First-principles data

monoclinic VNbTa2O10 (Pm), N atom occupying an O lattice site (site 2 of 10), 5% N substitution by DFT (PBE) → cell spin magnetic moment 1 Bohr magnetons, maximum site-projected spin moment 0.515 Bohr magnetons
rhombohedral AlGaO3 (R-3), neutral Ga vacancy defect, supercell of 40 atoms by DFT (PBE) → cell spin magnetic moment 3 Bohr magnetons, maximum site-projected spin moment 0.443 Bohr magnetons